Calculated properties

crystal  space group  system  method  result  experiment
AcAgO₂  R-3m  -  r²SCAN  net magnetization 0.0 μ_B/atom  -
ScZn2Si2  I4/mmm  no spin  r²SCAN  formation energy per atom -0.2 eV/atom  -
CuHMoNaO₅  Pnma  -  r²SCAN  largest site-resolved magnetic moment 0.68 μ_B; μ_0M_s 0.00 T; lowest energy among non-FM spin configurations, referenced to FM -4 meV per magnetic atom  -
lithium pertechnetate  Cmcm  -  r²SCAN  net magnetization 0.0 μ_B/atom  -
TlCrO3  Pnma  -  r2SCAN+U  ρ_calc 9.11 g/cm³; ΔE vs. competing phases 50 meV atom⁻¹  -
1T-PtS2  P-3m1  -  r2SCAN+D4  ρ_calc 7.58 g/cm³; ΔE vs. competing phases -87 meV atom⁻¹  density = 7.85 g/cm³ (hexagonal, 298 K)
HfO₄Sn  Pnc2  -  HSE  theoretical smallest direct band-gap energy Eg,dir 4.84 eV; ρ_calc 8.30 g/cm³; ΔE vs. competing phases 35 meV atom⁻¹  -
Cl₆Na₂W  P2₁/c  -  r2SCAN+U  formation energy per atom -1.5 eV/atom  -
zinc-blende ZnSe  F-43m  -  r2SCANh  net magnetization 0.0 μ_B/atom  -
LuSnTi  I4/mmm  NSP calculation  r²SCAN  B0 84 GPa  -
RbRu2O4F3  Cm  -  a study of an altermagnet's splitting in HSE06 (with r2SCAN+rVV10's k-mesh correction)  HSE06-calculated average altermagnetic (AM) splitting of opposite-spin bands 0.060 eV  -
I₇Rb  R3m  NSP calculation  r²SCAN  mean atomic volume 78 Å^3/atom  -
LaLi₂Pd₂  I4/mmm  -  PBEsol, quasi-harmonic to first order  direction-averaged linear CTE at 300 K from PBEsol 16.5 ppm/K; average Grüneisen parameter at 300 K (PBEsol) 1.31; (1/a)(da/dT) at 300 K from PBEsol 9.8 ppm/K; b-axis coefficient of thermal expansion αb at 300 K calculated with PBEsol 9.8 ppm/K; axial thermal expansivity in the c direction at 300 K from DFT-PBEsol 30.1 ppm/K  -
I₇Nb₃Se  P3m1  -  HSE  theoretical smallest direct band-gap energy Eg,dir 1.18 eV  -
KCuNpS3  Cmcm  -  r²SCAN  ρ_calc 5.07 g/cm³; cohesive energy of the solid 4.54 eV/atom  -
B₄Ce₂Sc  R-3m  -  GGA-PBE  net magnetization 0.0 μ_B/atom  -